Q: What does r²SCAN give for C3Fe17Y2 (#166) (remark: metallic, and in good metals electrons carry most of the heat)?
A: The carrier thermal conductivity LσT at 300 K calculated with PBEsol is 7.8 W/m-K, the ratio of bulk to shear moduli (K/G) is 1.88, the longitudinal wave velocity is 6.11 km/s, the transverse sound velocity is 3.41 km/s, the Debye sound velocity v_D is 3.80 km/s, the θ_D is 487 K and the minimum lattice contribution to the thermal conductivity is 1.3 W/m-K.

Q: What does r²SCAN+U shifted to the HSE06 gap give for Cs3F6W (#128)?
A: The refractive index at 589 nm (E ⊥ c) is 1.58 and the RI at 589 nm (along c) is 1.59.

Q: What does r²SCAN give for Fe3Pt2Rh3 (#47) (remark: metallic, and in good metals electrons carry most of the heat)?
A: The ratio of bulk to shear moduli (K/G) is 2.17, the longitudinal wave velocity is 5.29 km/s, the transverse sound velocity is 2.83 km/s, the Debye sound velocity v_D is 3.16 km/s, the θ_D is 393 K and the minimum lattice contribution to the thermal conductivity is 1.1 W/m-K.

Q: What does r²SCAN give for GePZn (#12)?
A: The energy above the convex hull is 72 meV/atom, the E_coh is 3.05 eV/atom and the D_calc is 4.80 g/cm3.

Task: estimate the r²SCAN+rVV10 result for AsLa3Se6 (#36).
Answer: electron effective mass m_n* (density of states) 2.0 mₑ, electron effective density of states (Nc) at 300 K 7.1e+19 per cm³, energy separation to the next conduction band 0.17 eV, effective mass of a hole (m*_h) 1.1 mₑ, DOS effective mass m*_DOS (holes) 1.8 mₑ and VB effective density of states at 300 K 6.3e+19 per cm³

Task: estimate the r²SCAN result for AuCuF6 (#14).
Answer: m_e* 1.00 mₑ

Task: estimate the r²SCAN+rVV10 shifted to the HSE06 gap result for AgCl4Cs (#15).
Answer: long-wavelength refractive index 2.12, optical dielectric constant 4.47, index of refraction at 589 nm 2.56, Δn (long-wavelength limit) 0.380, birefringence value (Δn) at λ = 589 nm 0.701 and direct absorption edge (α = 1 μm⁻¹) 2.23 eV

Task: estimate the r²SCAN+U result for FO3V2 (#38).
Answer: effective electron mass in the b direction 0.78 mₑ, electron effective mass along the a axis 2.6 mₑ and m_e*[001] 11 mₑ

Q: What does r²SCAN give for InRh4Ti3 (#51)?
A: The occupation n_3d per Ti atom is 2.7, the barycentre of the filled part of the Ti 3d band referenced to the Fermi energy is -2.77 eV, the occupation n_4d per Rh atom is 8.3, the barycentre of the filled part of the Rh 4d band referenced to the Fermi energy is -3.29 eV, the occupation n_5s per In atom is 1.1 and the barycentre of the filled part of the In 5s band referenced to the Fermi energy is -7.06 eV.

Task: estimate the r²SCAN result for SrNiPd2Ga4 (R-3m).
Answer: Re(ε) at 633 nm -1.5 and imaginary relative permittivity (2nk) at 633 nm 11

Q: What does r²SCAN+rVV10 give for Cs2Li2Se4Ti (#21)?
A: The calculated bandgap is 2.2 eV.

Task: estimate the r²SCAN+U shifted to the HSE06 gap result for hexagonal lutetium manganite (#185).
Answer: calculated offset of the absorption onset above the band gap 0.01 eV, direct absorption edge (α = 10 μm⁻¹) 3.96 eV, linear absorption coefficient (direct transitions, 589 nm) 0.00 per μm and ideal solar cell efficiency for a 0.5 μm thick absorber with direct absorption only 9.5 %

Q: What does r²SCAN+rVV10 shifted to the HSE06 gap give for Ag2Ti2P2S11 (Pnma)?
A: The calculated offset of the absorption onset above the band gap is 0.62 eV, the direct absorption edge (α = 10 μm⁻¹) is 2.65 eV, the linear absorption coefficient (direct transitions, 589 nm) is 0.25 per μm and the ideal solar cell efficiency for a 0.5 μm thick absorber with direct absorption only is 17.0 %.

Q: What does r²SCAN give for VNi6Si (P4/mmm)?
A: The magnetic moment on the vanadium atom is 0.37 Bohr magnetons.

Q: What does r²SCAN give for Ca3Ag3Zn2 (Cmcm)?
A: The reflectivity (450 nm) is 72 %, the reflectivity (550 nm) is 74 %, the reflectivity (633 nm) is 73 % and the reflectivity (650 nm) is 73 %.

Q: What does r²SCAN+U+rVV10 give for LiIn2VCl5 (Cmc21)?
A: The electron effective mass along the a axis is 0.24 mₑ and the m_e*[001] is 0.91 mₑ.

Task: estimate the r²SCAN result for Al2InMg9 (#123).
Answer: imaginary part of the interband dielectric function at 3 eV 5.3 and imaginary part of the interband dielectric function at 5 eV 0.93

Task: estimate the r²SCAN result for Ni3SnY4 (#25).
Answer: C44 29.4 GPa, C55 21.8 GPa and C66 39.9 GPa

Task: estimate the r²SCAN+U result for CuF6FrV (#74).
Answer: net magnetization 0.2 Bohr magnetons per atom

Q: What does r²SCAN+rVV10 give for Bi2CaIn6 (#12)?
A: The occupation n_5s per In atom is 1.3, the barycentre of the filled part of the In 5s band referenced to the Fermi energy is -5.05 eV, the occupation n_5p per In atom is 1.9, the occupation n_6s per Bi atom is 1.8, the barycentre of the filled part of the Bi 6s band referenced to the Fermi energy is -10.78 eV and the occupation n_6p per Bi atom is 3.4.

Task: estimate the r²SCAN+U result for CaO4Ti2 (#88).
Answer: average Bader charge of Ca 1.57 e, average Bader charge of Ti 2.04 e and average Bader charge of O -1.41 e

Q: What does r²SCAN give for Co2In4Zr5 (#55)?
A: The average Bader charge of Zr is 1.17 e, the average Bader charge of Co is -1.36 e and the average Bader charge of In is -0.79 e.

Q: What does r²SCAN give for Au2OSc4 (#139) (remark: metallic, and in good metals electrons carry most of the heat)?
A: The ratio of bulk to shear moduli (K/G) is 4.80, the longitudinal wave velocity is 4.32 km/s, the transverse sound velocity is 1.74 km/s, the Debye sound velocity v_D is 1.97 km/s, the θ_D is 222 K and the minimum lattice contribution to the thermal conductivity is 0.62 W/m-K.

Q: What does r²SCAN+rVV10 give for C15H12Br2N2 (P-1)?
A: The occupation n_2p per C atom is 2.7, the VBM-referenced center of mass of the occupied C 2p partial DOS is -5.31 eV, the occupation n_1s per H atom is 0.7, the VBM-referenced center of mass of the occupied H 1s partial DOS is -6.00 eV, the occupation n_2p per N atom is 3.4 and the VBM-referenced center of mass of the occupied N 2p partial DOS is -4.37 eV.